At the HSE12s level, PtPd5GeSi2 (space group Amm2) shows a calculated band-gap energy of 0.00 eV.

According to HSE06, Ti10BC5Si4 (space group P2/m) has a calculated band-gap energy of 0.00 eV.

According to OFR2, the (010) surface of ZrNiGe (space group Pnma) (7.7 Å film) has a calculated band-gap energy of 0.00 eV.

At the HSE06 level, VRu3 (space group P6_3/mmc) shows a calculated band-gap energy of 0.00 eV.

According to AK13, KLiTe (space group P4/nmm) has a calculated band-gap energy of 5.18 eV.

According to TM, Ru2ZnAl3 (space group P4/mmm) has a calculated band-gap energy of 0.00 eV.

According to PBEsol, a (100) slab of Ti2VO4 (space group Fdd2) (4.7 Å thick layer) has a calculated band-gap energy of 0.00 eV.

At the PBEsol level, a (010) slab of Y3CoTe (space group P2_1/m) (11.6 Å thick layer) shows a calculated band-gap energy of 0.00 eV.

According to HSE06, a (10-10) slab of FrSnAs (space group P6_3mc) (14.6 Å thick layer) has a calculated band-gap energy of 0.00 eV.

At the HSE12s level, TiTa2NbC4 (space group I-4m2) shows a calculated band-gap energy of 0.00 eV.

According to PBEsol+DMFT, a (100) film of LaVO3 (about 8 Å thick, with Se for the outermost O) has a calculated band-gap energy of 0.00 eV.

At the BEEF-vdW level, a (110)-cut slab of ThAu2In (~12 Å thick, outermost Au replaced by Hg) shows a calculated band-gap energy of 0.00 eV.

At the r2SCAN level, the (10-11) surface of Ag3Al4 (space group R-3m) (7.6 Å film) shows a calculated band-gap energy of 0.00 eV.

According to HSE06, MnNi2Cu (space group I4/mmm) has a calculated band-gap energy of 0.00 eV.

According to GW (G₀W₀@r²SCAN), a (001) slab of BiAlO3 (space group Pcca) (4.9 Å thick layer) has a calculated band-gap energy of 4.59 eV.

According to HSEsol, Ti3Pd3Ge2Si (space group P-62m) has a calculated band-gap energy of 0.00 eV.

At the HSE06 level, TiCo4Ge6 (space group I-42m) shows a calculated band-gap energy of 0.00 eV.

At the HSE06 level, a (100) slab of La8AgSn2 (space group C2/m) (9.4 Å thick layer) shows a calculated band-gap energy of 0.00 eV.

At the PBEsol level, a (10-10) slab of VMoSi (space group P-62m) (5.7 Å thick layer) shows a calculated band-gap energy of 0.00 eV.

According to DD-r²SCANH, pyrochlore Lu2Ti2O7 (space group Fd-3m) has a calculated band-gap energy of 4.58 eV.

At the HSE06 level, FeIr5 (space group Cm) shows a calculated band-gap energy of 0.00 eV.

At the HSE06+D3(BJ) level, a nanosheet of NbV3Te8 (space group R-3m) (2 layers thick) shows a calculated band-gap energy of 0.00 eV.

At the r²SCAN+rVV10 level, a (110) slab of Ta4Mn (space group I4/m) (10.2 Å thick layer) shows a calculated band-gap energy of 0.00 eV.

At the HISS level, a nanosheet of WSnS4 (space group Pmmn) (1-layer slab) shows a calculated band-gap energy of 0.00 eV.

According to HISS, a (100) slab of ordered InP0.25As0.5Sb0.25 (space group I-42m) (15.4 Å thick layer) has a calculated band-gap energy of 0.00 eV.

According to HSE06, a (110) slab of TiAgAl2 (space group P4mm) (6.3 Å thick layer) has a calculated band-gap energy of 0.00 eV.

According to r2SCAN, NiAl6 (space group R-3) has a calculated band-gap energy of 0.00 eV.

According to HSE06, a (001) slab of Ru2Si (space group C2/m) (21.7 Å thick layer) has a calculated band-gap energy of 0.00 eV.

According to HSE06, a (110) slab of Ca2Pd6Sb (space group C2/m) (9.7 Å thick layer) has a calculated band-gap energy of 0.00 eV.

According to HSE06, BeAg2I4 (space group I-42m) has a calculated band-gap energy of 3.59 eV.

According to HISS+SOC, a (100) slab of ordered Hg0.5Zn0.5Te (space group Pmn2_1) (6.6 Å thick layer) has a calculated band-gap energy of 2.08 eV.

According to PBEsol, a (0001) slab of Ru4Rh3 (space group P6_3/m) (8.5 Å thick layer) has a calculated band-gap energy of 0.00 eV.